Calculated properties

reduced-density amorphous InGaZnO4 (ρ = 4.75 g cm⁻³), In atom (bonded to 5 O; to 4 O without the defect; 3.06 Å from the defect) at interstitial H (charge +1; as a hydroxyl; nearest metals Zn at 2.6 Å, Zn at 2.6 Å and In at 3.1 Å) by r²SCAN (remark: not checked against measurements; a learned potential made the glass; without the cell's charged background, about 0.2 eV higher per unit of positive charge; with the core hole its sign may differ) -> initial-state ΔBE(In 1s) vs. the In mean in the defect-free film 0.22 eV, initial-state In 1s core-level binding energy shift relative to the same atom in the defect-free structure 0.36 eV